Simulation summary

Compound	Symmetry	Case	Method	Remark	Surface energy σ [J/m²]
Al₃MgSi₅	P4̄3m, no. 215	(110) face	r²SCAN	-	0.85
Na₆O₅PCl	F4̄3m, no. 216	(221) face	r2SCAN+rVV10	perhaps lowered by a distortion	0.65
IrRhY₂Te₂	I4̄2d, no. 122	(103) face	r2SCAN+rVV10	-	1.30
AlIn₂CuLi₂Te₆	I4̄2d, no. 122	(103) face	r²SCAN	-	0.36